Task: estimate the DFT-PBEsol result for CuAu-ordered InGaSb2 (P-4m2).
Answer: lattice constant a 4.459 Å, lattice constant c 6.349 Å, density 5.631 g/cm³, mean distance to the nearest neighbour 2.707 Å and mean distance from Sb to its 4 nearest neighbours 2.738 Å

Q: What does DFT-PBE give for Fe substituting for Zn in wurtzite ZnS (P63mc) (5.56% Fe)?
A: The lattice constant a is 3.844 Å, the lattice constant c is 6.304 Å, the mean distance from the doped site to its 4 nearest neighbours is 2.332 Å and the change in volume per atom is -0.174 %.

Q: What does DFT-PBE give for Ge substituting for In in InAlN2 (P3m1) (under +1.5% of biaxial strain in the (0001) plane (on the ordered crystal's own axes), 1 in 9)?
A: The lattice constant a is 3.386 Å, the lattice constant c is 5.412 Å, the mean distance from the doped site to its 4 nearest neighbours is 1.917 Å and the change in volume per atom is -0.772 %.

Q: What does PBE+D3(BJ) give for ordered MoVSe₁.₅Te₂.₅ (Pm, monoclinic)?
A: The lattice constant a is 6.174 Å, the lattice constant b is 3.354 Å, the lattice constant c is 12.64 Å, the density is 7.413 g/cm³, the mean distance to the nearest neighbour is 2.612 Å and the β of the conventional cell is 90.80 °.

Task: estimate the DFT-PBEsol result for ordered Hf₀.₅Ti₀.₅N (P4/mmm, tetragonal).
Answer: lattice constant a 3.095 Å and lattice constant c 4.362 Å

Q: What does DFT-PBEsol give for In replacing Hg in ordered Hg₀.₅Zn₀.₅Se (R3m, rhombohedral) (in-plane biaxial strain of -1%, (0001) orientation (pseudocubic {111}), 1-in-7 substitution)?
A: The lattice constant a is 4.108 Å, the lattice constant c is 20.88 Å, the mean distance from the doped site to its 4 nearest neighbours is 2.605 Å and the change in volume per atom is 0.727 %.

Task: estimate the DFT-PBEsol result for Ni₅Au₇AgIn₃ (Amm2, orthorhombic).
Answer: lattice constant a 9.044 Å, lattice constant b 5.622 Å and lattice constant c 9.825 Å

Task: estimate the DFT-PBEsol result for CoCu (P6̄m2, hexagonal).
Answer: lattice constant a 2.456 Å, lattice constant c 4.172 Å, density 9.332 g/cm³, mean distance to the nearest neighbour 2.456 Å and shortest distance between two atoms 2.456 Å

Q: What does DFT (LDA) give for ordered WGe₀.₅Si₁.₅ (Fdd2, orthorhombic)?
A: The lattice constant a is 6.434 Å, the lattice constant b is 6.439 Å and the lattice constant c is 15.75 Å.

Task: estimate the DFT-PBE result for SiGe (P1).
Answer: lattice constant a 3.973 Å, lattice constant b 6.526 Å and lattice constant c 7.416 Å

Task: estimate the DFT-r2SCAN result for ordered Ta₀.₇₅Nb₀.₂₅C (Cmmm, orthorhombic).
Answer: lattice constant a 6.323 Å, lattice constant b 8.923 Å and lattice constant c 3.160 Å

Q: What does PBE+D3(BJ) give for N substituting for S in MoSTe (P63mc) (25% N)?
A: The lattice constant a is 3.284 Å, the lattice constant c is 12.47 Å, the mean distance from the doped site to its 3 nearest neighbours is 2.043 Å and the change in volume per atom is -3.905 %.

Q: What does DFT-PBEsol give for Al substituting for Si (next to 3 Ge and 1 Si) in Ge2Si3 (P-1) (1 in 18)?
A: The lattice constant a is 3.914 Å, the lattice constant b is 5.546 Å, the lattice constant c is 10.38 Å, the mean distance from the doped site to its 4 nearest neighbours is 2.443 Å and the change in volume per atom is 0.682 %.

Task: estimate the rVV10 result for Se replacing Cl (site 1 of 2) in α-MoCl₃ (on 1 of 24 sublattice sites).
Answer: lattice constant a 6.147 Å, lattice constant b 9.890 Å, lattice constant c 6.299 Å, mean distance from the doped site to its 2 nearest neighbours 2.409 Å and change in volume per atom 0.722 %

Q: What does PBE+D3(BJ) give for ordered NbWSe₃.₅Te₀.₅ (Cm, monoclinic)?
A: The lattice constant a is 26.09 Å, the lattice constant b is 3.382 Å, the lattice constant c is 5.854 Å, the density is 8.141 g/cm³, the mean distance to the nearest neighbour is 2.563 Å and the β of the conventional cell is 102.9 °.

Q: What does DFT-PBEsol give for CsCl-type CoSi?
A: The lattice constant a is 2.753 Å, the density is 6.926 g/cm³, the mean distance to the nearest neighbour is 2.384 Å and the shortest distance between two atoms is 2.384 Å.
Measurements on CoSi (FeSi type, P213) find a density of 6.506 g/cm³.